First-principles data

According to HISS, a water molecule taken up intact or as two OH groups by an amorphous oxide of indium, gallium and zinc in the atomic ratio 1:3:6 (at a site beside a void where it rests at charge 0 as two hydroxyls, with O bonded to Ga at 1.94 Å, Zn at 1.97 Å, Zn at 2.25 Å, and O bonded to Zn at 1.95 Å, Zn at 1.97 Å, Fermi level at the conduction band minimum, against water vapour) (remark: a learned potential made the glass; not checked against measurements, and a related check on crystals missed; without dispersion; one site in one model) has an E^f (q = 0) of -0.65 eV. At the r²SCAN+rVV10 level, the etch step *Al + *OH + HCl(g) → *Al-Cl + H2O(g) (HCl turning OH into H2O) on amorphous Al2O3 surface with an OH density of 7.2 nm⁻² (1.11 nm² supercell) (remark: one patch of a glass that a learned potential made; the surface is metastable, as it has a lower form) shows a change in zero-point energy from the separated reactants to the separated products of 0.05 eV. At the vdW-DF2 level, HCl adsorbed on Ru(0001) bearing a monolayer H overlayer in fcc hollows (adsorbed as the whole molecule, 0.99 per square nanometre) (remark: not checked against measurements) shows an adsorption energy (negative if bound) of -0.15 eV. According to PBEsol on rescaled r²SCAN geometries (VASP), B on Ge's site at the intrinsic stacking fault on (111) in Ge (Fd-3m) (-1 charge state, referenced to the corresponding site in the bulk) (remark: not checked against measurements) has a site energy ΔE in a hexagonal (ABA) stacking environment, 0.4 Å from the central plane of the planar defect of 0.075 eV, a site energy ΔE in a hexagonal (ABA) stacking environment, 2.9 Å from the central plane of the planar defect of 0.067 eV and a relative energy of the site with local cubic stacking at a distance of 3.7 Å from the middle of the fault of 0.014 eV. According to scalar-relativistic r²SCAN, an isolated pair of neutral Mg and Mn atoms (lowest electronic state found, spin-unrestricted) has a total spin squared ⟨S²⟩ at an interatomic distance of 1 Å of 1.50, a total spin squared ⟨S²⟩ at an interatomic distance of 1.1 Å of 0.78, a total spin squared ⟨S²⟩ at an interatomic distance of 1.2 Å of 3.80, a total spin squared ⟨S²⟩ at an interatomic distance of 1.3 Å of 3.94, a total spin squared ⟨S²⟩ at an interatomic distance of 1.4 Å of 4.07 and a total spin squared ⟨S²⟩ at an interatomic distance of 1.5 Å of 4.17. At the r²SCAN+rVV10 level, Y-substituted wurtzite AlN (8.33% cation-site substitution) (stress-free, Al44Y4N48 SQS supercell, one configuration) (remark: not checked against measurements) shows a unit-cell dimension a of 3.166 Å and a c-axis lattice parameter of 5.020 Å. According to HSE06 on r²SCAN geometries, a Ga atom (bonded to 4 O; 2.05 Å from the defect) at an O vacancy (charge +2; the missing O was bonded to 2 In, 1 Ga and 1 Zn; nearest metals Ga at 2.1 Å, In at 2.4 Å, Zn at 2.6 Å, In at 2.8 Å and Zn at 3.2 Å) in amorphous InGaZnO4 (remark: such values missed their lab check; a learned potential made the glass; includes a lasting rearrangement of the glass) has a C_Q(⁷¹Ga) of 19.6 MHz. At the PBEsol ΔSCF on r²SCAN+rVV10 geometries level, a C atom (in CH3Zn; bonded to 3 H and Zn) of reacted ZnMe2 (split into CH3Zn (on Ru) and CH3 (on Al and Ru)) on bare RuAl (110) substrate (surface concentration Γ = 1.00 nm⁻²) (remark: not checked against measurements; other products may be lower) shows a core-level C 1s binding-energy shift (relative to C bonded to 3 H and Zn in gaseous ZnMe2, after adding the adsorbate-free surface's work function) of -1.81 eV. According to rev-vdW-DF2, TaCl3/Al3Ta(110) (Al-terminated) (remark: this method missed its lab check on binding energies) has a ΔG of adsorption at 200 °C and a pressure of 10 Pa, harmonic adsorbate model of -2.64 eV, a ΔG of adsorption at 300 °C and a pressure of 10 Pa, harmonic adsorbate model of -2.38 eV and a ΔG of adsorption at 400 °C and a pressure of 10 Pa, harmonic adsorbate model of -2.13 eV. At the r²SCAN + Boltzmann transport level, YNi4B (P6/mmm) (remark: this method missed its lab check) shows an a-axis phonon-limited resistivity at 673 K of 70.4 μΩ cm, a phonon-limited electrical resistivity along c at 673 K of 24.8 μΩ cm and an average electrical resistivity over crystal directions at 673 K, phonon scattering only of 43.7 μΩ cm. At the PBE0-D3(BJ)//ωB97X-D3(BJ) level, the gas-phase dissociation RhH(CO)2 → RhH(CO) + CO (remark: not checked against measurements) shows a bond dissociation energy D_0 of 1.74 eV. At the ωB97X-D3(BJ) level, gaseous TiBr3Cl shows a molecular dipole moment of 0.17 D. At the ωB97M-V/SMD//B3LYP-D4 with 12 explicit outer waters level, the triply charged cation [Ga(H2O)6]³⁺ in water (octahedral, spin multiplicity 1) shows a mean net charge of the outer water shell from IAO population analysis of 1.04 e. At the r²SCAN+rVV10 level, a CuInP2S6-type monolayer of CuInP2S6 (second-lowest form kept from a search in a 1×2 cell, on the polar form's lattice, space group P1) (remark: not checked against measurements; only roughly relaxed, and may have returned to the polar or another known form) shows an energy relative to the polar phase of 107.00 meV per 10-atom cell, a magnitude of the electrostatic potential step across it of 0.250 V and a thickness d (outermost atomic plane to outermost atomic plane) of 3.62 Å. According to optB88-vdW//rev-vdW-DF2, the reaction Ti(C6H6)2(g) + Al(C2H5)3(g) → TiAl(s) + 3/2 C6H6(g) + 9/2 C2H4(g) (remark: this method missed its lab check, putting depositions too far uphill) has an electronic contribution to the reaction energy of 2.29 eV, a Gibbs free energy change at 200 °C for gaseous reactants and products each at 1 bar of -0.63 eV, a Gibbs free energy change at 300 °C for gaseous reactants and products each at 1 bar of -1.19 eV and a Gibbs free energy change at 400 °C for gaseous reactants and products each at 1 bar of -1.75 eV. At the ωB97X-D3(BJ) level, gaseous SiHClI2⁺ (doublet, rearranged, cation of: chlorodiiodosilane) shows a d(Si–H) of 1.463 Å, a d(Si–Cl) of 1.982 Å and a d_min(Si–I) of 2.435 Å.